Q: What does LAK on r²SCAN geometries give for an In atom (bonded to 6 O at 2.15 to 2.32 Å) in amorphous InGaZnO4 of low density (4.75 g/cm³) (defect-free, quenched sample 7) (remark: such values missed their lab check, which had only other elements; a learned potential made the glass)?
A: The QCC C_Q for In-115 is -149 MHz.